DFT (PBE) run on indium monoselenide, 2D form finished: lowest Γ-point phonon frequency excluding acoustic modes (imaginary reported as negative) = 34.38 1/cm